formula & symmetry & theory & remark & mixing energy relative to In3AlSb4 and Ga3AlSb4 in the Amm2 structure [meV per atom] \\
\hline
InGa2AlSb4 & Amm2, no. 38 & PBEsol+D3(BJ) & doubtful: it includes the strain energy of another functional's geometry & 9.937 \\